rev-vdW-DF2 gives Al cluster with 3 atoms on H-covered Si(111), at one H per top Si atom (lowest-energy geometry found, no chemical reaction with the support) (remark: the same calculation in r2SCAN+rVV10 missed its lab check; the intact adatom is only metastable; rests on an intact structure that is metastable against reacting with the surface; the flat form may be barely stable, or a saddle; the flat form isn't level) an energy gain per atom on clustering of isolated adatoms (positive if clustering is favourable) of 0.60 eV and an energy to remove one atom from the cluster as an isolated adatom of 0.98 eV.
RPBE predicts that Pd_2 cluster on the clean RuO2(110) surface (lowest-energy geometry found, no chemical reaction with the support) (remark: the same calculation in r2SCAN+rVV10 missed its lab check; the slab's magnetism may be an artefact) has an energy gain per atom on clustering of isolated adatoms (positive if clustering is favourable) of 0.22 eV, an energy to remove one atom from the cluster as an isolated adatom of 0.44 eV and a cohesive energy per atom of the adsorbed cluster, including its bonding to the surface, vs. free atoms (positive = bound) of 1.84 eV.